DFT results

Calculations on CH3CH2CH2CH(ads) → CH3CH2CH2C(ads) + H(ads) on the Ru(10-15) surface with rev-vdW-DF2 (remark: not checked against measurements) yield a ΔrE for separately adsorbed species of -0.71 eV.
With r²SCAN+rVV10//rev-vdW-DF2, we obtain for the reaction MoH2Cp2* + O* → MoH2(cyclo[CCHCHCHCH])(Cp)* + OH* on Mo(110) (remark: this method puts whole depositions too far uphill) a ΔrE for separately adsorbed species of -1.43 eV.